Calculated properties

We ran DFT-HSE06 on a two-dimensional crystal of Hf₃S₃Te₂Se and found that its ionization potential (IP) is 5.4 eV.

We ran BLYP on a (11-20)-oriented surface of CuPt-ordered Ga₀.₅Al₀.₅As in R3m (d_slab = 8.0 Å) and found that its ionization potential (IP) is 4.9 eV.

We ran DFT-HSE06 on the (10-11) surface of TiO2 in P3221 (7.8 Å film) and found that its ionization potential (IP) is 9.0 eV. Experiment gives TiO2 (anatase, I41/amd) an ionisation energy of 7.3 eV (valence band maximum relative to vacuum).

When a (11-20)-oriented surface of CaGa₂P₂ in P6₃/mmc (d_slab = 3.9 Å) is calculated with DFT-PBE, the ionization potential (IP) is 3.8 eV.

We ran DFT-r2SCAN on a (11-20)-oriented surface of ordered Ga₀.₇₅Al₀.₂₅P₀.₅As₀.₅ in R3m (d_slab = 7.9 Å) and found that its ionization potential (IP) is 5.5 eV.

We ran DFT-PBEsol on a two-dimensional crystal of BiSbSeTe₂ (remark: doubtful) and found that its ionization potential (IP) is 5.2 eV.

We ran PBEsol0 on the (001) surface of HfTiO4 in P2/c (10.2 Å film) and found that its ionization potential (IP) is 8.3 eV.

When a (0001)-oriented surface of α-quartz SiO₂ in P3₂21 (d_slab = 9.1 Å) is calculated with PBE0@PBE, the ionization potential (IP) is 10.1 eV. In experiments on SiO2 (amorphous), the ionisation energy is 9.4 eV.

When a two-dimensional crystal of SiSSe in P3m1 (1 monolayer) is calculated with optB88-vdW (remark: doubtful), the ionization potential (IP) is 6.2 eV.

When a (11-20)-oriented surface of Si₂CGe in P3m1 (d_slab = 6.9 Å) is calculated with PBEsol+D3(BJ), the ionization potential (IP) is 4.5 eV.

We ran PBE0@PBE on a (11-20)-oriented surface of ordered ZnSe₀.₅Te₀.₅ in R3m (d_slab = 4.2 Å) and found that its ionization potential (IP) is 6.6 eV.

We ran r²SCAN+D3(BJ)-ATM on a sheet of BiSb5Te9 in Cm (1 layer) and found that its ionization potential (IP) is 5.1 eV.